formula, space group, case, theory, result
MgZn2Te3 (magnesium zinc telluride), Cc, "(010) face, MgZnTe2-terminated, with ZnTe beneath, from the bulk band edges", r2SCAN+rVV10, electron affinity (EA) 3.39 eV
half-Heusler TiNiSn, F-43m, "(110) face, TiNiSn-terminated, with TiNiSn beneath", DFT-r2SCAN, position of filled surface states above the valence band edge 0.18 eV; unoccupied surface-state position below the conduction band edge 0.15 eV; direction-averaged surface stress (tensile positive) 1.1 N/m